Calculated properties

| Crystal | Space group | System | Functional | Remark | Result |
|---|---|---|---|---|---|
| K2AgAuTe2 | P-6m2 | - | PBEsol | - | incompressibility 30 GPa |
| SnGe4Se3Te2 | P1 | neutral Se antisite on the Ge site (Se_Ge) (site 1 of 4), 30-atom supercell | PBEsol | - | average outward displacement of the defect's nearest neighbors 0.083 angstrom; maximum atomic displacement in the host lattice 0.269 angstrom |
| SrNi2ZnF8 | Cmmm | (010) surface, 10.5 Å thick film | HSE06 | - | net spin moment 0.33 Bohr magnetons per atom |
| Ag4CuIn3 | P3m1 | (11-20) surface, 4.6 Å film | HSE06 | doubtful: it includes the strain energy of another functional's geometry | surface formation energy 0.67 J m⁻² |
| MgYCu2 | Fm-3m | Pd substituting for Cu, 12.5% Pd | rev-vdW-DF2 | - | density of states N(E) averaged over approximately EF ± 0.4 eV 0.639 states/eV per atom |
| Ba2VS4 | P21/m | neutral Ba vacancy (11-fold site), 28-atom cell, from the pure elements | r²SCAN | - | defect formation enthalpy ΔHf 4.71 eV |
| MoCo2 | P63/mmc | - | r²SCAN | - | incompressibility 294 GPa |
| Ca2MgO3 | Immm | (010) surface, 11.6 Å thick film | HSE03 | - | theoretical minimum direct energy gap 3.991 eV |
| Cu11SbAs4Se16 | P1 | - | LDA | - | density of states N(E) averaged over approximately EF ± 0.4 eV 0.463 states/eV per atom |
| Hf2NiSi2 | P4/mbm | - | mBEEF | doubtful: it includes the strain energy of another functional's geometry | formation enthalpy -0.73 eV/atom |
| Ca2ZrPd9 | P4/mmm | neutral Pd vacancy (site 2 of 4), 24-atom cell | PBEsol | - | density of states N(E) averaged over approximately EF ± 0.4 eV 0.625 states/eV per atom |
| Ge4C | C2/m | - | r²SCAN | - | atomic volume 18.0 Å³ per atom |
| Y3CoTe | P21/m | (110) surface, 3.5 Å thick film | HSE06 | - | electron work function 2.68 eV |
| NaTl2AlF6 | Fm-3m | (110) surface, 11.7 Å thick film | r2SCAN+rVV10 | - | CBM depth below vacuum 2.53 eV |
| HfNbTi2C4 | Cm | (010) surface, 4.7 Å thick film | r2SCAN+D3(BJ)-ATM | - | electron work function 3.86 eV |
| Cu2HgSnTe4 | I-42m | - | vdW-DF2 | - | theoretical HOMO-LUMO gap 0.000 eV |
| Cd8Se3Te5 | Cm | neutral Cd vacancy (V_Cd) (site 4 of 5), 32-atom supercell | r²SCAN | doubtful: the moment doesn't fit the electron count, so bands are partly filled on this k-mesh | theoretical widest band gap in the vicinity of the Fermi level 0.998 eV; theoretical HOMO-LUMO gap 0.000 eV |
| Cd5ZnS6 | Pm | neutral Cd vacancy (V_Cd) (site 5 of 5), 24-atom supercell | BEEF-vdW | doubtful: the moment doesn't fit the electron count, so bands are partly filled on this k-mesh | theoretical widest band gap in the vicinity of the Fermi level 1.289 eV; theoretical HOMO-LUMO gap 0.000 eV |
| lapieite (CuNiSbS3) | - | (010) surface, 3.7 Å thick film | r²SCAN | - | CBM depth below vacuum 5.11 eV |
| β1-trinickel silicide | - | (311) surface, 6.3 Å thick film | r2SCAN+rVV10 | - | density of states N(E) averaged over approximately EF ± 0.2 eV 0.904 states/eV per atom |
| Cs2IrOCl5 | Cmcm | (001) surface, 17.3 Å thick film | HSE06 | - | net spin moment 0.22 Bohr magnetons per atom |
| Al | P31m | neutral Al vacancy (site 1 of 4), 54-atom cell | r²SCAN | - | density of states N(E) averaged over approximately EF ± 0.4 eV 0.423 states/eV per atom |
| RuIrCu | P4/nmm | (100) surface, 10.7 Å thick film | HSE06 | - | theoretical band gap Eg 0.00 eV |
| NbPt2Se3Te3 | Cm | - | HLE17 | - | density of states N(E) averaged over approximately EF ± 0.4 eV 0.594 states/eV per atom |